First-principles data

At the PBE level, a two-dimensional structure of TaHfS2Te2 shows an a-axis lattice constant of 3.619 Å, a unit-cell parameter b of 6.326 Å, a mean NN distance of 2.611 Å, a separation of the outermost nuclei along the surface normal of 3.834 Å and a mean Te–neighbor distance (3 nearest neighbors) of 2.843 Å.
At the PBEsol level, Au substituting for Cu in TiCuAl4 (I4/mmm) (1 in 4) shows an a-axis lattice constant of 6.370 Å, a c of 5.493 Å, an average distance from the impurity site to the 10 nearest atoms of 2.709 Å and a relative change in volume per atom of 1.648 %.
At the PBEsol level, ordered Zr0.4Ti0.6N (C2/m, monoclinic) shows an a-axis lattice constant of 9.725 Å, a unit-cell parameter b of 4.379 Å, a c of 6.878 Å, a mass per unit volume of 6.336 g/cc, a mean NN distance of 2.123 Å and a conventional unit cell angle β of 134.9 °.
At the PBE level, a lead dopant on a titanium site (Pb_Ti) in Ti2CN (R-3m, rhombohedral) (substituted fraction x = 1/14) shows an a-axis lattice constant of 3.076 Å, a c of 15.10 Å, an average distance from the impurity site to the 6 nearest atoms of 2.303 Å and a relative change in volume per atom of 4.346 %.
According to PBE, N substituting for O (next to 3 Mn) in Cd2Mn3O8 (P63mc) (1 in 16) has an a-axis lattice constant of 5.909 Å, a c of 10.35 Å, an average distance from the impurity site to the 3 nearest atoms of 1.873 Å and a relative change in volume per atom of 0.162 %.
At the PBEsol level, TiSiO4 (P2, monoclinic) shows an a-axis lattice constant of 5.817 Å, a unit-cell parameter b of 5.332 Å, a c of 9.231 Å, a mass per unit volume of 2.435 g/cc, a mean NN distance of 1.674 Å and a conventional unit cell angle β of 90.14 °.
According to PBE, a fluorine dopant on an oxygen site (F_O) (site 2 of 2) in AlGaO3 (R32, rhombohedral) (16.7% F-doped) has an a-axis lattice constant of 5.066 Å, a c of 13.73 Å, an average distance from the impurity site to the 4 nearest atoms of 2.310 Å and a relative change in volume per atom of 9.991 %.
At the PBEsol level, a ruthenium dopant on a cobalt site (Ru_Co) (site 2 of 2) in NiCo3Si8 (Cmmm, orthorhombic) (substituted fraction x = 1/6) shows an a-axis lattice constant of 7.579 Å, a unit-cell parameter b of 10.75 Å, a c of 3.787 Å, an average distance from the impurity site to the 8 nearest atoms of 2.395 Å and a relative change in volume per atom of 2.386 %.
According to r2SCAN, ordered Ga0.8Al0.2As (Imm2, orthorhombic) has an a-axis lattice constant of 4.010 Å, a unit-cell parameter b of 20.04 Å, a c of 5.668 Å, a mass per unit volume of 4.961 g/cc, a mean NN distance of 2.453 Å and a minimum atomic pair distance r_min of 2.451 Å.
At the PBE level, ordered ZnS0.5Te0.5 (P-4m2, tetragonal) shows an a-axis lattice constant of 4.114 Å and a c of 5.783 Å.
According to r2SCAN, Zn5HgS4Se2 (Cm, monoclinic) has an a-axis lattice constant of 20.52 Å, a unit-cell parameter b of 3.904 Å, a c of 6.457 Å, a mass per unit volume of 5.225 g/cc, a mean NN distance of 2.375 Å and a conventional unit cell angle β of 90.40 °.
According to rev-vdW-DF2, a bismuth dopant on a hafnium site (Bi_Hf) in ordered Ti0.5Hf0.5Se2 (P-3m1, trigonal) (substituted fraction x = 1/4) has an a-axis lattice constant of 3.700 Å and an average distance from the impurity site to the 6 nearest atoms of 2.825 Å.